1. Lu2AlSi2 in Immm: GGA-PBEsol E_f -0.74 eV atom⁻¹
2. ZrSnS3Se in C2/m: HSE06 E_f -0.98 eV atom⁻¹
3. Ba2PtAu in Amm2: HSE06 E_f -0.77 eV atom⁻¹
4. Cs4CuAu2Ag in Pmm2: rev-vdW-DF2 (remark: doubtful: it includes the strain energy of another functional's geometry) E_f -0.10 eV atom⁻¹
5. PdCuZn2 in P4/mmm: rMS-RPBEl E_f -0.33 eV atom⁻¹
6. Sr2TiSnO6 in C2/m: GGA-PBEsol E_f -2.78 eV atom⁻¹
7. VMo2Mn in F-43m: MACE-MPA-0 (machine-learned potential) E_f -0.06 eV atom⁻¹
8. CoPtBr6 in R-3: vdW-DF-cx (remark: doubtful: it includes the strain energy of another functional's geometry) E_f -0.46 eV atom⁻¹
9. Be4IrAl in F-43m: RPA@r2SCAN E_f -0.61 eV atom⁻¹
10. KCa4Sb3 in P4/mmm: HSE06 E_f -0.90 eV atom⁻¹
11. Pt3Ag2Cu in P-3m1: LDA E_f -0.08 eV atom⁻¹
12. AuGaTe2 in P1: optB88-vdW (remark: doubtful: it includes the strain energy of another functional's geometry) E_f -0.14 eV atom⁻¹
13. SnPbS2 in R-3m: r²SCAN E_f -0.55 eV atom⁻¹
14. Cs5AuO2Se in P4/mmm: GGA-PBEsol E_f -1.06 eV atom⁻¹
15. TaNb2Pt3Al6 in Cmmm: HSE06 E_f -0.74 eV atom⁻¹
16. Pd4CuGaAs in P4/mmm: optB88-vdW (remark: doubtful: it includes the strain energy of another functional's geometry) E_f -0.36 eV atom⁻¹